DFT results

MnTa3S6 (space group P6322), elements: metals by r²SCAN+rVV10 => lowest antisite pair formation energy 2.39 eV
CsAgHfTe₃ (space group Cmcm), elements: metals by DFT (r2SCAN) => lowest antisite pair formation energy 0.68 eV
CaCu5-type LaNi₅ (space group P6/mmm), elements: metals by DFT (r2SCAN) (remark: another defect is cheaper) => lowest antisite pair formation energy 4.49 eV
Sr₃Pr₄O₉ (space group P3̄m1) by DFT (r2SCAN) => lowest antisite pair formation energy 0.51 eV
MgWN₂ (space group P6̄m2), elements: metals by DFT (r2SCAN) => lowest antisite pair formation energy 5.73 eV
BaAu2SnSe4 (space group C2221), elements: metals by DFT (r2SCAN) => lowest antisite pair formation energy 1.63 eV
Na₂Ni₂Mo₃O₁₂ (space group P2₁2₁2₁), elements: metals by r²SCAN+U => lowest antisite pair formation energy 0.25 eV
tetragonal Fe2B (space group I4/mcm), elements: metals by DFT (r2SCAN) => lowest antisite pair formation energy 3.05 eV